First-principles data

* HfO$_{2}$ [Pca2$_{1}$], F–Sc defect pair (F$_\text{O}$–Sc$_\text{Hf}$), charge +1, spin 1/2, on the O site with 3 Hf at a mean 2.10 Å, about C1 symmetry, nucleus: Hf with 7 O at 2.09 to 2.21 Å, 2.14 Å from the atom with the most spin: r2SCAN on HSE06 geometries (remark: a lower, rearranged state exists; the electron may be partly the host's own) net spin on the atom (in its Voronoi cell) -0.013 electrons
* 4H-SiC [P6$_{3}$mc], B–Ge defect pair (B$_\text{C}$–Ge$_\text{Si}$), 4H polytype, charge +1, spin 1, on the hexagonal site of Si and the quasi-cubic site of C, about C1 symmetry, nucleus: Si with 3 C at 1.87 to 1.88 Å and 1 B at 2.00 Å, 2.0 Å from the atom with the most spin: r2SCAN on HSE06 geometries (remark: the ground state is unsure) net spin on the atom (in its Voronoi cell) 0.061 electrons